Simulation summary

Crystal & System & Theory & Remark & Mass-weighted displacement ΔQ between charge states +4 and +3 [amu^½ Å] & Maximum displacement of any atom between the q = +4 and q = +3 geometries [Å] \\
\hline
c-boron nitride & B-on-N antisite (B$_{\mathrm{N}}$), total magnetization (μB): 0 for q = +4, 1 for q = +3 & HISS & one charge is never the lowest (negative U); an unsure charge correction & 1.81 & 0.36 \\